First-principles data

methylated amorphous SiO2 (a model of SiOCH), with 2.8 Si-CH3 and 1.4 OH per nm², methanesulfonic acid adsorbed, 1.45 nm² cell, gas at 10 Pa
functional: transition-state theory on rev-vdW-DF2//r2SCAN+rVV10
remark: not checked against measurements; one patch of a glass that a learned potential made; the slab may have a lower form
log10 of the equilibrium fractional coverage by the intact molecule, ignoring reactions (250 °C): -5.5